formula & space group & method & shear modulus [GPa] & Young's modulus [GPa] \\
\hline
HfZr2TiPt4 & Pm, no. 6 & r²SCAN & 59 & 160 \\
NaInSb4 & Pnma, no. 62 & r²SCAN & 12 & 30 \\
CaMn4O5 & R-3m, no. 166 & r2SCAN+U & 67 & 176 \\
Cr5B3 & I4/mcm, no. 140 & r²SCAN & 216 & 527 \\
MgZnBe2S4 & I-4, no. 82 & r2SCAN+rVV10 & 42 & 107 \\
Y3InN2 & P6_3/mmc, no. 194 & r²SCAN & 71 & 174 \\
YThO2N & P3m1, no. 156 & r²SCAN & 53 & 141 \\
Ni4Nb2O9 & Pbcn, no. 60 & r2SCAN+U & 77 & 201 \\